Simulation summary

Compound & Symmetry & System & Theory & Remark & Result \\
\hline
corundum (Al₂O₃) & - & Cr dopant on an Al site, lowest formation energy configuration for each q & HSE06 & not checked against measurements & trap level Et − Ev (−/0) 5.97 eV; pressure coefficient of the energy separation from the VBM up to the (0/-1) level 29 meV/GPa; pressure coefficient of the (0/-1) transition level relative to the conduction band, as depth below the CBM 22 meV/GPa \\
amorphous In-Ga-Zn oxide (In:Ga:Zn = 1:2:1) & - & Zn atom (bonded to 4 O; 3.91 Å from the defect) at interstitial H (charge -1; as H on metal; nearest metals In at 1.8 Å, In at 2.6 Å, In at 3.2 Å, In at 3.4 Å and Ga at 3.4 Å) & LAK on r²SCAN geometries & such values missed their lab check; a learned potential made the glass; usually not the lowest form at this charge & ⁶⁷Zn NQCC (C_Q) -15.4 MHz \\
Hf(OtBu)4 adsorbed on β-Si3N4(0001) with 6.0 NH2 and 6.0 NH per nm² & - & coverage 0.67 per nm², intact & HSE06-D3//r²SCAN+rVV10 & not checked against measurements & adsorption energy (negative if bound) -1.01 eV \\
perovskite SrTiO₃ with 6 Sr replaced by Y and 6 Ti by Al in a supercell of 8 formula units & - & stress-free crystal modeled by one SQS with Pm symmetry, pseudocubic lattice constants a ≤ b ≤ c & LDA & not checked against measurements & a 3.696 Å; unit-cell dimension b 3.715 Å; lattice constant c 3.733 Å; volume per formula unit 51.25 Å3; average bond angle at the anions bridging octahedra 154.7 degrees; largest departure of a unit-cell angle from 90° 1.1 degrees \\
α-quartz SiO₂ & - & N interstitial, M_tot = 1 μ_B at q = 0, M_tot = 0 μ_B at q = -1 & HISS & such values missed their lab check & structural relaxation energy of the q = 0 state from the atomic positions of the q = -1 state 2.67 eV; Huang–Rhys factor S for relaxation in charge state 0 from the geometry of charge state -1 100; 1D effective phonon energy ħΩ, charge 0, 0/-1 CCD 23 meV; structural relaxation energy of the q = -1 state from the atomic positions of the q = 0 state 2.09 eV; Huang–Rhys factor S for relaxation in charge state -1 from the geometry of charge state 0 56; 1D effective phonon energy ħΩ, charge -1, 0/-1 CCD 33 meV \\
diamond cubic Si & Fd-3m & B on Si's site next to a vacancy of Si, charge 0, Cs symmetry, local vibrational mode: the 2nd highest of 2 & RPBE at r²SCAN's lattice & - & ω_harm (64-site cell, 1 k-point) 684 cm^-1 \\
amorphous InGaZnO4 of low density (4.75 g/cm³) & - & O atom (bonded to 1 In and 2 Zn; 3.53 Å from the defect) at an O vacancy holding one H (charge -1; as H on metal; the missing O was bonded to 1 In, 1 Ga and 1 Zn; nearest metals In at 1.7 Å, Zn at 1.8 Å, Ga at 2.3 Å, In at 3.7 Å and In at 4.2 Å) & r2SCAN & not checked against measurements; a learned potential made the glass; metals trap two of the electrons, and in HSE06 such forms are almost never as stable as charge +1; without the cell's charged background, about 0.2 eV higher per unit of positive charge; with the core hole its sign may differ & O 1s binding energy shift in the initial-state approximation, relative to the O mean in the pristine film -0.24 eV; O 1s binding energy shift without final-state effects, relative to the same atom in the absence of the defect 0.07 eV \\
thermal ALD of MoSi₂ on Si-terminated tetragonal MoSi₂(112) using MoBr₄ and then SiH₃Cl & - & doses: 10 Pa for 2 s then 100 Pa for 10 s, with 5 s purges & a mean-field microkinetic model on rev-vdW-DF2 (worse than guessing on published processes) & this model missed its lab check; growth from the precursor alone may be false; some by-products' volatility is assumed; self-limited growth; the amount may depend on the film's assumed reach; the cycles swing, perhaps falsely, and their mean is taken & net growth per cycle (GPC) of Mo at 400 °C 9.2 atoms/nm²; net growth per cycle (GPC) of Si at 400 °C 18 atoms/nm² \\
bare Mo(110) & - & surface Mo atom (bonded to 10 Mo, and to O and C of the adsorbate; 0.1 Å above the adsorbate-free surface's top heavy atom) beside the adsorbed product of the step OMe* → O* + CH3* (earlier: OMe is adsorbed alone), coverage 0.89 per nm² & PBEsol ΔSCF on r²SCAN+rVV10 geometries & the product may have lower forms & binding energy Eb of the molybdenum 3d5/2 level with respect to the Fermi energy after calibration to one experimental line 227.89 eV; Mo 3d5/2 chemical shift referenced to the substrate's own Mo 3d5/2 line 0.00 eV \\
amorphous In-Zn-O with In:Zn = 1:2 & - & O atom (bonded to 1 In and 3 Zn; 2.93 Å from the defect) at interstitial H (charge -1; as a hydroxyl; nearest metals Zn at 2.4 Å, Zn at 2.5 Å, In at 2.6 Å, In at 2.6 Å and In at 2.8 Å) & HSE06 on r²SCAN geometries & such values missed their lab check; a learned potential made the glass; it may ionize in a larger cell; metals trap two of the electrons, and in HSE06 such forms are almost never as stable as charge +1; includes a lasting rearrangement of the glass & oxygen-17 quadrupolar coupling C_Q 2.97 MHz \\
ZrO₂ & P4₂/nmc & Si dopant on a Zr site, chemical potentials referenced to the elemental phases & HSE06 & a hybrid suits this metal reservoir poorly; not checked against measurements & E_form (EF at midgap) 3.16 eV; favoured charge state with the Fermi energy at the middle of the band gap 0.00 e; ΔEf(q = 0) with the Fermi energy at the VBM 3.16 eV \\
gas-phase dissociative ionization e⁻ + AlMe(AsH3) → AlMe + AsH3⁺ + 2 e⁻ & - & - & CCSD(T)//ωB97X-D3(BJ) & not checked against measurements & thermodynamic threshold energy at 0 K 9.75 eV \\